Calculated properties

According to r2SCAN meta-GGA, polar orthorhombic (Pca21) Hf0.5Zr0.5O2 with Gd on 12.5% of the cation sites and Ta on 12.5% of the cation sites (σ = 0, single SQS configuration, Hf12Zr12Gd4Ta4O64) has an εr^S (static, mean) of 26.0, a static relative permittivity εr along the long axis a at constant strain of 21.8, a low-frequency dielectric constant along [010], clamped cell of 28.6 and a static dielectric constant along the polar c axis at fixed strain of 27.6.